With MACE-MPA-0 (machine-learned potential), we obtain for a Mg dopant on a Cu site (Mg_Cu) in CuAl2O4 (I41/amd) (1 in every 4 substituted) a ΔE_sub of -5.1 eV. Calculations on a W dopant on a Ta site (W_Ta) in Ta3Mn (Pm-3n) (1 in every 24 substituted) with BEEF-vdW (remark: doubtful: it includes the strain energy of another functional's geometry) yield a ΔE_sub of 0.0 eV. Calculations on Bi substituting for Se in Zn4S3Se (P63mc) (1 in 6) with PET-OMat-S (machine-learned potential) yield a ΔE_sub of 3.1 eV. Calculations on an In dopant on an Al site (In_Al) (site 2 of 4) in ordered Ba0.25Ca0.75Al2 (Cm) (1 in every 24 substituted) with r2SCAN yield a ΔE_sub of -0.1 eV. Calculations on a Se dopant on a P site (Se_P) (site 2 of 2) in MgP2 (Pna21) (1 in every 16 substituted) with LDA (remark: doubtful: it includes the strain energy of another functional's geometry) yield a ΔE_sub of 0.5 eV. Calculations on a Ge dopant on a Sn site (Ge_Sn) in TiV5Sn2 (P-4m2) (1 in every 8 substituted) with PBEsol yield a ΔE_sub of -1.0 eV. With r2SCAN+SOC, we obtain for a Hf dopant on a Zr site (Hf_Zr) in Zr4RhGe (I422) (1 in every 16 substituted) (remark: doubtful: it includes the strain energy of another functional's geometry) a ΔE_sub of 0.1 eV. Calculations on an Ag dopant on an Au site (Ag_Au) in YAuSi (P31m) (1 in every 9 substituted) with r2SCAN+SOC yield a ΔE_sub of 0.6 eV. Calculations on an Y dopant on an In site (Y_In) (11-fold site) in Pd2In3 (P-3m1) (1 in every 18 substituted) with OFR2 (remark: doubtful: it includes the strain energy of another functional's geometry) yield a ΔE_sub of -0.6 eV. Calculations on a Zn dopant on an Au site (Zn_Au) in AuCu4Sn3 (Pmm2) (1 in every 4 substituted) with SOGGA (remark: doubtful: it includes the strain energy of another functional's geometry) yield a ΔE_sub of -0.1 eV. Calculations on a Mg dopant on a W site (Mg_W) in tetragonal WO3 (P4/ncc) (1 in every 8 substituted) with r2SCAN (remark: doubtful: the cells may differ in a second way, such as a distortion that only some of them made, so their differences needn't come from the stated change) yield a ΔE_sub of 8.1 eV. Calculations on a Ga dopant on a Sn site (Ga_Sn) (site 1 of 4) in ordered Sn0.5Ge0.5 (R3m) (1 in every 16 substituted) with PET-OMat-S (machine-learned potential) yield a ΔE_sub of 0.0 eV. With r2SCAN+D3(BJ), we obtain for Rh substituting for Al in Pt3Al (Pm-3m) (1 in 8) a ΔE_sub of 3.6 eV. Calculations on Hf substituting for K in KNbO3 (Pm) (1 in 6) with SevenNet-0 (machine-learned potential) yield a ΔE_sub of -0.6 eV. With SevenNet-0 (machine-learned potential), we obtain for a Se dopant on a Te site (Se_Te) (site 3 of 3) in GeBi4STe6 (P-3m1) (1 in every 18 substituted) (remark: doubtful: it includes the strain energy of another functional's geometry) a ΔE_sub of -0.2 eV. With PBEsol, we obtain for a Si dopant on an Al site (Si_Al) in InGaAl2N4 (I-42m) (1 in every 8 substituted) a ΔE_sub of 1.6 eV. With r2SCAN+SOC, we obtain for a Li dopant on a Ti site (Li_Ti) in B11 TiAu (P4/nmm) (1 in every 16 substituted) (remark: doubtful: it includes the strain energy of another functional's geometry) a ΔE_sub of 1.3 eV. With LDA, we obtain for a N dopant on a S site (N_S) (site 3 of 5) in ZrSn3S5Se3 (P3m1) (1 in every 15 substituted) a ΔE_sub of 1.3 eV. Calculations on a Pt dopant on an Ag site (Pt_Ag) in Y2RuAgC (P4/mmm) (1 in every 6 substituted) with HSE06 yield a ΔE_sub of -1.4 eV. With r2SCAN+SOC, we obtain for a Mo dopant on a Ti site (Mo_Ti) (14-fold site) in Ti10Sn7 (P-31m) (1 in every 20 substituted) a ΔE_sub of 0.8 eV. Calculations on an In dopant on a Zn site (In_Zn) in LaPdZnGe2 (I-4m2) (1 in every 5 substituted) with optPBE-vdW yield a ΔE_sub of 0.6 eV. Calculations on a Ta dopant on a Mo site (Ta_Mo) (next to 3 S and 3 Se) in WMo2S3Se3 (P3m1) (1 in every 8 substituted) with TM (remark: doubtful: it includes the strain energy of another functional's geometry) yield a ΔE_sub of -0.4 eV. Calculations on a Li dopant on a Ni site (Li_Ni) (next to 4 Fe, 6 Ni and 2 Pd) in Fe2Pt2PdNi3 (P4mm) (1 in every 12 substituted) with r2SCAN+rVV10 (remark: doubtful: it includes the strain energy of another functional's geometry) yield a ΔE_sub of 0.3 eV. Calculations on an O dopant on a S site (O_S) in 2H-TaS2 (P63/mmc) (1 in every 16 substituted) with HSE06+D3(BJ) (remark: doubtful: it includes the strain energy of another functional's geometry) yield a ΔE_sub of -1.4 eV.